First-principles data

compound	system	theory	remark	¹¹⁵In Fermi contact hyperfine coupling [MHz]	¹¹⁵In hyperfine coupling tensor principal component (smallest in magnitude) [MHz]	A_mid(¹¹⁵In) (hyperfine principal value of intermediate magnitude) [MHz]	strongest principal hyperfine coupling to the indium-115 nucleus [MHz]
amorphous In-Zn oxide (In:Zn = 1:1)	In atom (neighbours O at 2.12, 2.13, 2.18, 2.25, 2.35 and 2.46 Å; nearest metal Zn at 3.00 Å; 5.98 Å from the defect) at an O vacancy holding one H (charge 0; as H on metal; the missing O was bonded to 2 In and 1 Zn; nearest metals Zn at 1.9 Å, In at 2.1 Å, In at 2.9 Å, In at 3.2 Å and In at 3.4 Å)	HSE06 on r2SCAN geometries	not checked against measurements; a learned potential made the glass; it may ionize in a larger cell; this method's Ga and In couplings were 30 to 70% too small in two measured radicals; the isotropic part lacks core polarization; this form is never the stable one in HSE06	89.0	88.0	88.0	90.0
InGaZnO4 in the amorphous phase	In atom (neighbours O at 2.07, 2.11, 2.19, 2.27, 2.28 and 2.33 Å; nearest metal Zn at 2.99 Å; 6.43 Å from the defect) at an O vacancy holding one H (charge 0; as H on metal; the missing O was bonded to 1 In, 2 Ga and 1 Zn; nearest metals Ga at 1.8 Å, Zn at 2.1 Å, In at 2.3 Å, Ga at 2.4 Å and In at 3.3 Å)	DFT-r2SCAN	not checked against measurements; a learned potential made the glass; it may ionize in a larger cell; this method's Ga and In couplings were 30 to 70% too small in two measured radicals; the isotropic part lacks core polarization; this form is never the stable one in HSE06	80.2	79.0	79.3	82.2